DFT results

According to r2SCAN meta-GGA, Pd2Co(100) surface (C2/m) (14.5 Å thick layer) has a net moment of 0.91 μB per atom.
At the HSE06 hybrid DFT level, Cl substituting for S in Mg4STe3 (Pmm2) (1 in 4) shows a calculated widest gap near the Fermi level of 2.418 eV and a calculated gap between filled and empty levels of 0.000 eV.
According to DFT (PBEsol), WLiNa3O5(010) surface (P-1) (11.4 Å thick layer) has a surface energy of 0.78 J/m².
According to vdW-DF3-opt2, neutral Al on the Ru site (next to 9 Al, 4 Cu and 1 Ru) in Al6CuRu3 (Amm2) (supercell of 30 atoms) has a density of states within about 0.4 eV of the Fermi level of 0.274 states/eV per atom.
According to HSE06+D3(BJ), As replacing Ge in La2GeI2 (R-3m) (1-in-7 replacement) has a largest spin moment on one atom of 0.049 μB.
At the r2SCAN meta-GGA level, Ir2RuTiO8 (Imm2) shows a mean distance from Ti to its 6 nearest neighbours of 1.964 Å.
According to r2SCAN meta-GGA, a (110) film of AuAg8 (about 12 Å thick ({100} on the underlying cubic axes), with In for the outermost Ag) has a density of states within about 0.2 eV of the Fermi level of 0.350 states/eV per atom.
At the HSE06 hybrid DFT level, layered LiMoO2 (R-3m) shows a density of states within about 0.2 eV of the Fermi level of 0.191 states/eV per atom and a mean Fermi velocity of 8.237 10⁵ m/s.